First-principles data

Calculations on B6Nb5 (Cmmm, no. 65) with r²SCAN yield a plasma frequency ω_p of 5.0 eV, a Fermi-surface rms of the electron group velocity of 0.63 ×10⁶ m/s, a density of states at the Fermi level for both spins of 0.27 per eV per atom, a λ_ep of 0.33, a λ_tr of 0.34 and a median phonon energy weighted by α_tr²F(ω)/ω of 30 meV. Experiment gives Cu11V6O26 (P-1) a density of 4.776 g/cm³ (fingerite, from X-ray cell). Calculations on Cu11V6O26 (P-1) with r²SCAN yield an energy above the convex hull of 10 meV per atom, a cohesive energy E_c of 4.98 eV/atom and a crystal density of 4.82 g/cm^3. Calculations on hole carriers in C10H14B2CdCl4N2O4 (P-1, no. 2) with HSE06+SOC yield a Seebeck coefficient at 600 K and a carrier concentration of 1e+18 cm⁻³ of 750 uV/K, a Seebeck coefficient at 600 K and a carrier concentration of 1e+19 cm⁻³ of 551 uV/K, a Seebeck coefficient at 600 K and a carrier concentration of 1e+20 cm⁻³ of 352 uV/K and a Seebeck coefficient at 600 K and a carrier concentration of 1e+21 cm⁻³ of 148 uV/K. With r2SCAN+rVV10, we obtain for tetradymite-type Bi2Se2Te a F_vib(50 K) of 16 meV per atom, a F_vib(100 K) of 7 meV per atom, a F_vib(200 K) of -25 meV per atom, a F_vib(298 K) of -69 meV per atom, a F_vib(600 K) of -249 meV per atom and a F_vib(1000 K) of -547 meV per atom.